Simulation summary

At the r2SCAN meta-GGA level, an In atom (bonded to 5 O at 2.06 to 2.20 Å) in a-InGaZnO4 (low density, 4.75 g/cc) (defect-free, quenched sample 5) (remark: such values missed their lab check, which had only other elements; a learned potential made the glass; the sign means little, as η is near 1) shows a ¹¹⁵In nuclear quadrupole coupling constant (C_Q) of 180 MHz and an electric field gradient asymmetry parameter of 0.96.